{"formula": "Li2PdO2", "sg": "Immm, orthorhombic", "case": "(010) facet, 5.7 Å slab", "xc": "DFT (PBE)", "valence band maximum below the vacuum level [eV]": 4.20}
{"formula": "InGa2Sb3", "sg": "Cm, monoclinic", "case": "(010) facet, 6.7 Å slab", "xc": "r2SCAN meta-GGA", "valence band maximum below the vacuum level [eV]": 4.79}
{"formula": "LiSbSe2", "sg": "Cm", "case": "(010) surface, 5.7 Å film", "xc": "HSE06@PBE", "valence band maximum below the vacuum level [eV]": 5.38}
{"formula": "K2PtH4", "sg": "I4/mmm, tetragonal", "case": "(100) facet, 8.5 Å slab", "xc": "HSE06@PBE", "valence band maximum below the vacuum level [eV]": 5.91}
{"formula": "ordered HfSeTe0.75S0.25", "sg": "P3m1, trigonal", "case": "nanosheet, 1-layer", "xc": "optB88-vdW", "remark": "doubtful", "valence band maximum below the vacuum level [eV]": 5.16}
{"formula": "ordered Hf0.5Ti0.5O2", "sg": "P21, monoclinic", "case": "(001) facet, 5.1 Å slab", "xc": "DFT (PBEsol)", "valence band maximum below the vacuum level [eV]": 4.77}
{"formula": "ilmenite-type lithium metaniobate", "sg": "R-3, rhombohedral", "case": "(11-20) facet, 7.8 Å slab", "xc": "DFT (PBEsol)", "valence band maximum below the vacuum level [eV]": 7.03}
{"formula": "ordered In0.5Ga0.5Se", "sg": "P63mc, hexagonal", "case": "nanosheet, 1-layer", "xc": "PBE+D3(BJ)", "remark": "doubtful", "valence band maximum below the vacuum level [eV]": 6.04}
{"formula": "matlockite (PbFCl)", "case": "(100) facet, 10.0 Å slab", "xc": "HSE06@PBE", "valence band maximum below the vacuum level [eV]": 6.94}
{"formula": "CdTe (cadmium(II) telluride)", "case": "(10-10)-oriented film, ~12 Å thick", "xc": "DFT (PBE)", "valence band maximum below the vacuum level [eV]": 5.32}
{"formula": "PbSnO2", "sg": "P21/m, monoclinic", "case": "nanosheet, 1-layer", "xc": "HSE06@PBE", "valence band maximum below the vacuum level [eV]": 5.33}
{"formula": "CsCl", "case": "(001) film, about 14 Å thick, with Tl for the outermost Cs", "xc": "optB88-vdW", "valence band maximum below the vacuum level [eV]": 6.36}
{"formula": "rock-salt AgCl", "sg": "Fm-3m", "case": "(001) surface, 21.8 Å film", "experiment": "AgCl (Fm-3m): ionisation energy 6 eV (photoemission threshold)", "xc": "DFT (PBEsol)", "valence band maximum below the vacuum level [eV]": 5.34}
{"formula": "ilmenite zinc tin trioxide", "case": "(0001) facet, 19.1 Å slab", "xc": "PBE+D3(BJ)", "valence band maximum below the vacuum level [eV]": 7.03}
{"formula": "ordered Si0.5Ge0.5O2", "sg": "C2221, orthorhombic", "case": "(110) facet, 5.0 Å slab", "xc": "DFT (PBE)", "remark": "doubtful: the cells may differ in a second way, such as a distortion that only some of them made, so their differences needn't come from the stated change", "valence band maximum below the vacuum level [eV]": 8.45}
{"formula": "wurtzite aluminum monophosphide", "case": "(11-20) facet, 5.8 Å slab", "xc": "r2SCAN+D3(BJ)", "valence band maximum below the vacuum level [eV]": 6.02}
{"formula": "alpha-magnesium dihydride", "case": "(100) facet, 13.5 Å slab", "xc": "DFT (PBE)", "valence band maximum below the vacuum level [eV]": 6.11}
{"formula": "zinc-blende GaSb", "sg": "F-43m", "case": "(110) surface, 8.6 Å film", "experiment": "ionisation energy 4.76 eV (single crystal, (110) face, photoelectric threshold)", "xc": "DFT-LDA", "valence band maximum below the vacuum level [eV]": 4.62}
{"formula": "cubic cadmium(II) selenide", "sg": "F-43m, cubic", "case": "(110) facet, 4.3 Å slab", "experiment": "CdSe (wurtzite, P63mc): ionisation energy 6.62 eV ((110) face, photothreshold)", "xc": "DFT (PBEsol)", "valence band maximum below the vacuum level [eV]": 5.73}
{"formula": "alpha-cristobalite SiO2", "sg": "P43212", "case": "(100) surface, 10.1 Å film", "experiment": "SiO2 (amorphous): ionisation energy 9.4 eV", "xc": "DFT (PBEsol)", "valence band maximum below the vacuum level [eV]": 6.90}
{"formula": "GeI2 (germanium(II) iodide)", "case": "nanosheet", "xc": "DFT (PBEsol)", "valence band maximum below the vacuum level [eV]": 5.77}
{"formula": "thortveitite-type magnesium diarsenate", "case": "(110) facet, 5.2 Å slab", "xc": "PBE+D3(BJ)", "valence band maximum below the vacuum level [eV]": 7.68}
{"formula": "w-aluminium nitride", "case": "(10-10) facet, 5.4 Å slab", "experiment": "AlN (P63mc): ionisation energy 9.5 eV (air-exposed epitaxial film, unchanged after sputter and anneal, synchrotron ARUPS)", "xc": "PBE+D4", "valence band maximum below the vacuum level [eV]": 5.63}
{"formula": "BaSr2O3", "sg": "P-3m1, trigonal", "case": "(10-10) facet, 12.8 Å slab", "xc": "DFT (PBEsol)", "valence band maximum below the vacuum level [eV]": 2.58}
{"formula": "ZrPCl", "sg": "P3m1, trigonal", "case": "nanosheet, number of layers: 3", "xc": "HSE06@PBE", "remark": "doubtful", "valence band maximum below the vacuum level [eV]": 4.75}
{"formula": "RbYS2", "sg": "R-3m, rhombohedral", "case": "(11-20) facet, 8.2 Å slab", "xc": "r2SCAN meta-GGA", "valence band maximum below the vacuum level [eV]": 4.70}
{"formula": "Ga6P5As", "sg": "C2", "case": "(100) surface, 17.6 Å film", "xc": "DFT (PBEsol)", "valence band maximum below the vacuum level [eV]": 5.24}
{"formula": "ZrO2 (zirconium(IV) oxide)", "sg": "Pca21, orthorhombic", "case": "(100) facet, 13.1 Å slab", "xc": "HSE06@PBE", "remark": "doubtful: the cells may differ in a second way, such as a distortion that only some of them made, so their differences needn't come from the stated change", "valence band maximum below the vacuum level [eV]": 8.48}
{"formula": "ordered Mg0.5Cd0.5Se", "sg": "P63mc, hexagonal", "case": "(10-10) facet, 7.5 Å slab", "xc": "RPBE", "valence band maximum below the vacuum level [eV]": 5.73}
{"formula": "Ga5P2As3", "sg": "Imm2", "case": "(100) surface, 3.9 Å film", "xc": "PBEsol+D3(BJ)", "valence band maximum below the vacuum level [eV]": 5.42}
{"formula": "alpha-dirhodium trioxide", "case": "(0001) facet, 6.9 Å slab", "xc": "DFT (PBEsol)", "valence band maximum below the vacuum level [eV]": 4.90}
{"formula": "SnO2 (tin(IV) oxide)", "case": "(100)-oriented film, ~11 Å thick", "xc": "PBE+D3", "valence band maximum below the vacuum level [eV]": 7.45}